Computed values

RPBE ΔSCF on r2SCAN+rVV10 geometries run on pristine Pt(111), surface Pt atom (bonded to 9 Pt, and to C of the adsorbate; 0.1 Å above the adsorbate-free surface's top heavy atom; one of 5 alike) beside the adsorbed product of the step Co(C5H5)(CO)* → Co(C5H5)* + CO* (earlier: CoCp(CO)2 dissociates at its bond to CO), surface coverage 0.94 nm⁻² (remark: its lab check passed, but had no case like this; the program warned about the relaxation's electronic state; the product may have lower forms) finished: binding energy of the Pt 4f7/2 photoemission line (zero at the Fermi level, calibrated using one measured line) = 71.17 eV, XPS chemical shift of Pt 4f7/2 from the substrate component = 0.11 eV